HSE06//r2SCAN+rVV10 gives the removal of one surface atom as In(g) on clean InP(110) slab (1.47 nm² cell) (remark: not checked against measurements; an upper bound) an energy of removal at the most favourable site found, using surface ligands where any are needed of 5.30 eV. HISS predicts that a vacancy of Hf in HfO2 [Pca21] (net spin 0 μB at charge -2 and 1 μB at charge -3, in a metastable form at charge -3) (remark: a lower electronic state was found; one charge is never the lowest (negative U); one vibration describes it poorly; such values missed their lab check) has a Huang–Rhys factor in charge state -2, starting from the geometry of charge state -3 of 40, an effective mode energy in charge state -2, one-dimensional -2/-3 configuration coordinate of 92 meV and an effective mode energy in charge state -3, one-dimensional -2/-3 configuration coordinate of 49 meV. ωB97M-V//r2SCAN+rVV10 gives atomic N adsorbed on fluorinated β-Ga2O3(010), with 2.9 terminal F and 8.7 bridging F per nm² (coverage 0.73 per nm²) (remark: not checked against measurements; the surface is metastable, as it has a lower form; a bond of the surface opens) a binding energy to the surface (negative if bound) of -0.96 eV and an E(adsorbate/surface) − E(surface) − ½E(N2) of 4.05 eV. r²SCAN predicts that an extra Mo atom in amorphous SiOCN with 11% H (charge +3, mean over cells' lowest sites) (remark: this method missed its lab check; the glass is a bond-switching model) has a d_min(Mo–X), X = any neighbouring atom of 2.03 Å. r2SCAN+rVV10 predicts that a wurtzite AlN(0001) capacitor with short-circuited Mo(110) electrodes (6 cation planes thick, bcc Mo strained to fit the film, abrupt single-domain model) (remark: not checked against measurements) has a min. principal electrode strain for lattice matching to the film (tensile > 0) of -1.3 % and a max. principal electrode strain for lattice matching to the film (tensile > 0) of 0.8 %. rev-vdW-DF2//r2SCAN+rVV10 gives the reaction Y* + 3 F* + NH3(g) → Y vacancy + YF3(NH3)(g) at a top Y atom (originally bonded to 8 F) on YF3(010) (1.66 nm² cell) (remark: not checked against measurements) a ΔE_overall per atom removed of 4.29 eV. r2SCAN-D4/SMD//B3LYP-D4 predicts that the aqueous cleavage of the Si-O bond of Si(CH3)-O at a corner of the cage Si4O6, whose other corners bear H (a cluster model of a low-k organosilicate) by HF2⁻ (3 further explicit waters, etchant at 1 mol/L, associative path) (remark: this method missed its lab check) has a ΔG‡ at 25 °C (maximum rise in G from the reactants or any prior minimum) of 45.1 kJ/mol and a per-bond log10 TST rate (rate in s⁻¹) for 1 M etchant at T = 25 °C of 4.9. HSE06 (relaxed in HSE06) gives substitutional N at the O site in a-InGaZnO with In:Ga:Zn = 3:1:2 (at an O site originally bonded to Zn at 1.93 Å, Zn at 1.94 Å, In at 2.05 Å) (remark: a learned potential made the glass; not checked against measurements, and a related check on crystals missed; one site in one model) an effective Hubbard correlation energy U of the defect of 0.51 eV. r2SCAN ΔSCF on r2SCAN+rVV10 geometries gives an N atom (bonded to 2 H and C, and to Si of the surface) of intact adsorbed tBuNH2 on bare Si(100), with buckled dimers (p(2×2)) (coverage 0.85 per nm²) a N 1s binding energy (referenced to the vacuum level of the adsorbate-free surface, calibrated to one measured line) of 405.98 eV. TASK predicts that Os [P63/mmc] (remark: not checked against measurements) has a combined area of the spin-up and spin-down Fermi surfaces of 55.2 Å⁻², a Fermi velocity averaged over the Fermi surface of 8.88 ×10⁵ m/s and a density of states at the Fermi level of 0.552 states/(eV atom). transition-state theory on HSE06-D3(BJ)//r2SCAN+rVV10 gives the reaction O-H* + HfCl4 → O-HfCl3* + HCl at a full inhibitor layer of acetylacetone (enol) (bound by Hacac + OH* → C5H7O2* + H2O; 3.1 per nm²), less one molecule per cell, on amorphous Ta2O5 with 4.7 OH per 100 Å² of surface (1.27 nm² cell, gas at 10 Pa) (remark: not checked against measurements; from a constrained structure, not a true saddle; one patch of a glass that a learned potential made; the slab has a lower form; with estimated vibrations) a log10 of the net rate per site in s⁻¹ at 150 °C, ignoring competing reactions of 2.8, a log10 of the net rate per site in s⁻¹ at 250 °C, ignoring competing reactions of 4.0 and a log10 of the net rate per site in s⁻¹ at 350 °C, ignoring competing reactions of 4.1. HSE06-D3(BJ)//r2SCAN+rVV10 predicts that bis(tert-butylimido)bis(dimethylamido)molybdenum adsorbed on amorphous WO3 surface bearing 4.1 OH groups per square nanometer, a model of the native oxide on W metal (1.46 nm² cell) (remark: not checked against measurements; one patch of a glass that a learned potential made) has a molecular adsorption energy (negative if bound) of -1.30 eV. PBE0-D4//rev-vdW-DF2 predicts that solid Fe(C5H4Me)2 (molecular crystal, space group P21/c, 4 formula units per primitive cell) (remark: the same calculation in rev-vdW-DF2 missed its lab check on differences between like compounds) has a static sublimation energy without vibrational contributions of 81.8 kJ/mol, a ΔH_sub(298 K) estimated as ΔE_static − 2RT of 76.9 kJ/mol and a D4 London dispersion contribution to the sublimation energy (no vibrations) of 87.8 kJ/mol. r2SCAN with semicore states predicts that a Zn atom (bonded to 5 O at 1.95 to 2.21 Å) in a-In–Ga–Zn–O with cation ratio In:Ga:Zn = 1:3:2 (defect-free, quenched sample 2) (remark: such values missed their lab check; a learned potential made the glass) has a ⁶⁷Zn quadrupolar coupling constant C_Q of -30.7 MHz. ωB97M-V//ωB97X-D3(BJ) gives electron-impact ion-pair formation from gas-phase BF3(OH2) producing BF3⁻ and H2O⁺ (remark: not checked against measurements) a thermochemical threshold at 0 K of 13.38 eV. binary-encounter-Bethe (BEB) theory on Hartree-Fock orbitals with an ωB97M-V threshold gives gaseous Ag(O2CH) (name: (formato)silver) (remark: not checked against measurements; Hartree-Fock's electronic state may differ from DFT's) an ionization rate constant Kiz for Maxwellian electrons at Te = 2 eV of 2.2e-16 m³/s, an ionization rate constant Kiz for Maxwellian electrons at Te = 3 eV of 1.7e-15 m³/s, an ionization rate constant Kiz for Maxwellian electrons at Te = 5 eV of 1.1e-14 m³/s and an ionization rate constant Kiz for Maxwellian electrons at Te = 10 eV of 6.1e-14 m³/s.